We ran r2SCAN+rVV10 on Ba3Si2As4 [C2/c] (300 K) and found that its force from third-order IFCs as % of that from second-order IFCs at classical thermal displacements is 20, its four-phonon percentage of the total scattering rate of heat-carrying phonons is 13 and its percentage of lattice thermal conductivity from wave-like tunnelling is 11.

When KCrO2 [R-3m] (at 300 K) is calculated with r2SCAN+U, the force from third-order IFCs as % of that from second-order IFCs at classical thermal displacements is 15, the four-phonon percentage of the total scattering rate of heat-carrying phonons is 7 and the percentage of lattice thermal conductivity from wave-like tunnelling is 1.